Calculated properties

| Formula | Symmetry | Theory | Remark | Mixing enthalpy with respect to P4/mmm Pb2SSe and P4/mmm Pb2TeSe [meV per atom] |
|---|---|---|---|---|
| Pb4TeSSe2 | I4/mmm | DFT (PBEsol) | doubtful: the cell and its end members may not have kept one structure | 7.996 |